{"formula": "Sc2Rh6B", "sg": "Fm-3m", "xc": "PET-MAD-S 1.6 (machine-learned potential)", "longitudinal wave velocity of the polycrystalline aggregate [km s⁻¹]": 5.721, "transverse acoustic velocity v_T in polycrystalline form [km s⁻¹]": 2.892, "θ_D^el [K]": 399.4}